Calculated properties

r²SCAN run on TiAlN₂ (I4₁/amd), Cᵢ, ground-state configuration, C kicks out N and occupies its site, 1 N neighbours, host N off lattice sites finished: lowest of the three local vibrational mode energies of C (host atoms fixed) = 80 meV, second-lowest of the three local vibrational mode energies of C (host atoms fixed) = 92 meV, highest vibrational mode energy ħω of C (host atoms fixed) = 134 meV